DFT results

intermetallic MnRu5Al4(1 1 0) surface [P4/mmm], 4.2 Å thick film | PBEsol+DMFT | largest screened d-shell local moment in the paramagnetic phase 3.064 μB | max. instantaneous d moment 3.359 μB
Mn2Ni9Sb (manganese nickel antimonide) [P4/mmm], Pb atom occupying a Sb lattice site (Pb_Sb), 1-in-4 replacement | PBEsol+DMFT | largest screened d-shell local moment in the paramagnetic phase 3.408 μB | max. instantaneous d moment 3.597 μB
intermetallic TiMnCu4In2 [P4/mmm] | PBEsol+DMFT | largest screened d-shell local moment in the paramagnetic phase 3.567 μB | max. instantaneous d moment 3.690 μB
intermetallic HfFe4Al [F-43m], neutral Fe vacancy (V_Fe), calculated in a cell of 24 atoms | PBEsol+DMFT | largest screened d-shell local moment in the paramagnetic phase 0.957 μB | max. instantaneous d moment 1.982 μB